crystal, space group, system, functional, remark, formation energy [eV]
TaIrSi, Pnma, "neutral Ir monovacancy (V(Ir)), 24-atom supercell, elemental reference states", SCAN+rVV10, doubtful: it includes the strain energy of another functional's geometry, 3.27
Ba2AgAuAs2, P-6m2, "neutral Au monovacancy (V(Au)), 24-atom supercell, elemental reference states", HSE06, doubtful: it includes the strain energy of another functional's geometry, 1.05
BaRh2Zn, R3m, "neutral interstitial H atom (H(i)), 32-atom supercell, elemental reference states", r2SCAN, -, -0.49
MnFe3N4, I-42m, "neutral interstitial B atom (B(i)), 32-atom supercell, elemental reference states", r2SCAN, -, 1.24
Zr2Zn3, P4/mbm, "neutral Zr self-interstitial (Zr(i)), supercell of 30 atoms, under zirconium-rich conditions", r2SCAN+SOC, -, 1.36
Nb8Ir, Fmmm, "neutral Ir monovacancy (V(Ir)), supercell of 36 atoms, under niobium-rich conditions", PET-OMat-S (machine-learned potential), -, 2.94
NdRu4Sb12, Im-3, "neutral Sb-on-Ru antisite (Sb(Ru)), 34-atom supercell, elemental reference states", SevenNet-0 (machine-learned potential), -, 2.02
Mg6VFeO8, P4/mmm, "neutral Mg monovacancy (v(Mg)) (site 3 of 3), 32-atom supercell, elemental reference states", rMS-RPBEl, doubtful: it includes the strain energy of another functional's geometry, 1.73
Ta2W3Mo2, C2/m, "neutral Mo-on-W antisite (Mo(W)) (8-fold site), 28-atom supercell, elemental reference states", AM05, doubtful: it includes the strain energy of another functional's geometry, -0.04
Ti5B2Se, I4/mcm, "neutral Se-on-Ti antisite (Se(Ti)) (3-fold site), 32-atom supercell, elemental reference states", PET-OMat-S (machine-learned potential), -, 1.61
TiMo7, P4/mmm, "neutral Mo monovacancy (V(Mo)) (site 4 of 4), supercell of 32 atoms, under titanium-rich conditions", r2SCAN+D3(BJ)-ATM, -, 3.62
In2Ga5As5Sb2, Cm, "neutral Ga monovacancy (V(Ga)) (site 5 of 5), 42-atom supercell, elemental reference states", r2SCAN, doubtful, 2.13
LaAg6Al6, C2/m, "neutral Ag monovacancy (V(Ag)) (site 2 of 3), 26-atom supercell, elemental reference states", HSE06, doubtful: it includes the strain energy of another functional's geometry, 1.07
Na3Mn2SbO6, C2/m, "neutral Sb monovacancy (V(Sb)), 48-atom supercell, elemental reference states", LDA, doubtful: it includes the strain energy of another functional's geometry, 0.13
CdHg5Se2Te4, Cm, "neutral Te-on-Se antisite (Te(Se)) (next to 4 Hg), 36-atom supercell, elemental reference states", r2SCAN, doubtful: it includes the strain energy of another functional's geometry, 0.17
KV5S8, C2/m, "neutral S monovacancy (v(S)) (site 4 of 4), 28-atom supercell, elemental reference states", PET-OMat-S (machine-learned potential), "doubtful: the cell, or its vacuum, may be too small for this result", 1.79
Rh3CoNi3Al7, P1, "neutral Ni-on-Al antisite (site 4 of 7), 28-atom cell, from the pure elements", MACE-MPA-0 (machine-learned potential), -, 1.48
Ca2Pt3NiSi4, P-4m2, "neutral Si interstitial, 30-atom cell, from the pure elements", r2SCAN+SOC, doubtful: it includes the strain energy of another functional's geometry, 1.54
Y5Rh2Pd, Fmmm, "neutral Y-on-Rh antisite (Y(Rh)), 32-atom supercell, elemental reference states", SevenNet-l3i5 (machine-learned potential), -, 3.47
Zr2RhNiCu2In2, P-4m2, "neutral Rh vacancy, 32-atom cell, from the pure elements", HSE06, doubtful: it includes the strain energy of another functional's geometry, 1.98
Mg3ZrPt2, Pmc2_1, "neutral Mg-on-Pt antisite (Mg(Pt)) (next to 5 Mg and 4 Zr), 24-atom supercell, elemental reference states", rev-vdW-DF2, doubtful: it includes the strain energy of another functional's geometry, 3.20
Ba3ZrTi2O9, P-3m1, "neutral Ti monovacancy (V(Ti)), 30-atom supercell, elemental reference states", r2SCAN, -, 16.18
Mg3ZnGa4, P-1, "neutral Zn monovacancy (V(Zn)), 32-atom supercell, elemental reference states", PBEsol, -, 0.41
MgYIr4, F-43m, "neutral Mg-on-Ir antisite (Mg(Ir)), 24-atom supercell, elemental reference states", OFR2, doubtful: it includes the strain energy of another functional's geometry, -0.04